First-principles data

compound & symmetry & theory & remark & energy of mixing ΔE$_{mix}$ (reference states: LiCa$_{2}$NSe and LiCa$_{2}$PSe, both in space group P4/mmm) [meV/atom] \\
\hline
Li$_{2}$Ca$_{4}$PNSe$_{2}$ & I4/mmm, no. 139 & MACE-MPA-0 (machine-learned potential) & doubtful: the cell and its end members may not have kept one structure & -13.21 \\